Calculated properties

- low quartz (SiO2), As-Zr pair (As_Si–Zr_Si), charge 0, spin 1/2, about C1 symmetry, nucleus: O with 1 Si at 1.63 Å and 1 As at 1.79 Å, 1.79 Å from the atom with the most spin: DD-PBE0 on HSE06 geometries (remark: this charge is never the stable one) a_iso(¹⁷O) -144 MHz, anisotropic ¹⁷O hyperfine coupling constant b (A∥ = a + 2b) -31.8 MHz, ¹⁷O quadrupole coupling constant -6.70 MHz, atomic spin population (Voronoi partitioning) 0.184 electrons
- monoclinic HfO2, Si-Si pair (Si_Hf–Si_Hf), N↑ − N↓ equivalent to 0 μB at q = 0 and 1 μB at q = -1: HSE06 (remark: one charge is never the lowest (negative U); the host also self-traps holes; such energies were too low in their lab check) vertical photoluminescence energy for hole capture at charge -1 2.41 eV
- 4H-SiC (P63mc, hexagonal), Al-Mg pair (Al_Si–Mg_Si), 4H polytype, charge 0, spin 3/2, on the hexagonal site of Si and the quasi-cubic site of Si, about Cs symmetry, nucleus: Si with 4 C at 1.86 to 1.89 Å, 3.69 Å from the atom with the most spin, mean of 2 alike: DD-PBE0 on HSE06 geometries atomic spin population (Voronoi partitioning) 0.004 electrons
- amorphous indium gallium oxide with an atomic In:Ga ratio of 1:5, H atom (neighbours Ga at 1.58 Å (which has 4 O); nearest O at 2.56 and 2.73 Å) at an O vacancy holding two H (charge +2; as one H on metal and a hydroxyl; the missing O was bonded to 3 Ga; nearest metals Ga at 1.9 Å, Ga at 2.2 Å, Ga at 2.3 Å, In at 3.5 Å and Ga at 3.7 Å): LAK on r2SCAN geometries (remark: such values missed their lab check, which had only other elements; a learned potential made the glass) ²H C_Q 0.086 MHz, quadrupole asymmetry parameter η 0.07
- bare, unpassivated amorphous Al2O3, surface Al atom (bonded to 3 O, and to Cl of the adsorbate; 0.2 Å below the adsorbate-free surface's top heavy atom) beside intact adsorbed BCl3, θ = 0.90 nm⁻²: r2SCAN+rVV10 (remark: one small patch, and a learned potential made the glass; at best metastable, as a reacted form is lower; a bond of the surface opens) shortest Al–O bond 1.68 Å, length of the longest aluminum–oxygen bond 1.79 Å, distance from surface Al to the bonded Cl atom of the adsorbate 2.42 Å
- gas-phase oxidative addition NbHCp2 + NH3 → NbH2(NH2)Cp2: PW6B95-D3(BJ)//ωB97X-D3(BJ) (remark: the same calculation in ωB97M-V missed its lab check on activation energies) activation enthalpy at 298 K relative to the separated reactants on the singlet surface 43.8 kJ/mol
- adsorbate-free Rh(111) surface, ordered monolayer of the phosphonic acid C11H25O3P (R-PO(OH)2 → RPO3H* + ½ H2, R = undecyl), surface density 4.02 molecules per nm², 1 in each cell: rev-vdW-DF2 (remark: this kind of calculation missed its lab check; such tilts were far too large) tail-group tilt (from surface normal) 45 degrees
- elementary step Ni(CH2CHCH2)2* → Ni(CH2CHCH2)(CH2CHCH)* + H* on δ-phase Ni2Si(100) in the b < a < c axis setting (Ni termination) with Si pre-adsorbed at 13.4 per nm², surface cell area 1.05 nm²: rev-vdW-DF2 (remark: the surface itself rearranges) C–H distance in the transition state, breaking bond 1.63 Å, ν‡ (magnitude of the imaginary frequency, fixed slab) 865 cm^-1, Bader charge on the adsorbate in the transition state (net) -1.86 e, ZPE correction to E_a,fwd -0.19 eV
- interstitial O near the interface of amorphous HfO2 on monolayer MoS2, 0.1 Å into the monolayer MoS2 from interface 2, bonded to 3 Hf at charge +2, bonded to 3 Hf at charge -2: TASK (remark: one site in one model; one charge is only metastable; includes a wider rearrangement of the stack; the defect moves or rebonds away from this site; the same calculation in HSE06 missed its lab check) ε(+1/0) − E_VBM (monolayer MoS2) -0.18 eV
- clean (-111) surface of ZrO2 in the monoclinic phase, band of the symmetric C-H stretch of CH3 bonded to Si (3 modes per cell) at the reacting site after the step SiMe3(NMe2) → SiMe3* + NMe2*, cell area 1.3 nm²: PBEsol (remark: not checked against measurements; the product may have lower forms) IR intensity per cell from the dynamic dipole normal to the surface 1.6 km/mol
- Si(100)-(2×1), with one Cl on each dimer atom, one impact of a neutral 25 eV Kr atom, incident along the normal, aimed at a point 0.1 Å from the highest Si atom, on a line that passes 0.75 Å from Cl 1.9 Å above the top and 0.10 Å from Si at the top, slab at 0 K: RPBE molecular dynamics (remark: not checked against measurements; one trajectory, not a mean) max. Kr depth relative to the highest host atom (positive below, negative above) -0.37 Å, peak recoil energy among slab atoms 13.39 eV
- anatase TiO2 (I41/amd, tetragonal), Bi at the Ti position (Bi_Ti), charge 0, spin 1/2, about D2d symmetry, nucleus: Bi with 6 O at 2.11 to 2.18 Å, part of the defect and with the most spin: HSE06 (remark: this charge is never the stable one; the isotropic part lacks core polarization) A_iso(²⁰⁹Bi) 29343 MHz, anisotropic ²⁰⁹Bi hyperfine constant b (A∥ = a + 2b) -9.78 MHz